First-principles data

r2SCAN predicts that Al on Si's site in 4H-SiC (space group P63mc) (4H polytype, hexagonal (h) Si site, charge -1) has an on-site force constant of Al along the softest direction of 20.0 eV/Å², an on-site force constant of Al along the intermediate principal axis of 20.7 eV/Å² and an on-site force constant of Al along the stiffest direction of 20.7 eV/Å².
HSE06 gives an Al_{i} center in C (space group Fd-3m, cubic) (defect charge +2, spin magnetic moment 1 μ_B) (remark: from a small supercell, whose images affect the defect strongly) an on-site force constant of Al along the softest direction of 37.2 eV/Å², an on-site force constant of Al along the intermediate principal axis of 47.3 eV/Å² and an on-site force constant of Al along the stiffest direction of 72.1 eV/Å².